Computed values

## α-quartz silicon(IV) oxide, B on the Si site paired with Zr on the Si site (B_Si–Zr_Si), net charge -1 e
r²SCAN results
Bader charge of O (one atom 4.2 Å from the defect's centre): -1.62 e
Bader charge of Si (one atom 4.7 Å from the defect's centre): 3.22 e